DFT results

HSE06 gives Ce$_4$Mn$_4$SiGe$_3$ (I4mm) a theoretical VBM–CBM gap of 0.00 eV.
LDA predicts that LiBiO2 (C2/c) has a theoretical VBM–CBM gap of 1.40 eV.
TASK predicts that AlSeCl7 (P1) (at 4 GPa) has a theoretical VBM–CBM gap of 3.60 eV.
BEEF-vdW gives Pt3In (Cmmm) a theoretical VBM–CBM gap of 0.00 eV. In experiments on Pt3In (Cu3Au type, Pm-3m), the band gap is 0 eV (a metal, no gap).
HSE06 predicts that NaLa$_2$RuO$_6$ (C2/m) (remark: not the ground state) has a theoretical VBM–CBM gap of 2.48 eV.
r2SCAN+D4 predicts that MgAu$_2$SiSSe$_3$ (Cm) has a theoretical VBM–CBM gap of 0.67 eV.
HSE06 predicts that Cs$_2$NiF$_5$ (P4/mmm) has a theoretical VBM–CBM gap of 3.75 eV.
HSE06 gives ordered CdS$_{0.75}$Te$_{0.25}$ (Cm) a theoretical VBM–CBM gap of 1.29 eV.
PBEsol predicts that CsKSb$_2$SSe$_3$ (P1) has a theoretical VBM–CBM gap of 1.45 eV.
HSE06 predicts that Sr$_2$Ta$_2$O$_7$ (Cmcm) has a theoretical VBM–CBM gap of 4.46 eV. As measured, it has a band gap of 4.55 eV (powder).
r²SCAN gives Ir$_7$Ga (Fm$\bar{3}$m) a theoretical VBM–CBM gap of 0.00 eV.
HSE06 predicts that chalcopyrite CdGeP$_2$ (biaxially strained by -1% in the (110) plane) has a theoretical VBM–CBM gap of 1.75 eV. As measured, unstrained CdGeP2 (I-42d) has a band gap of 1.8 eV.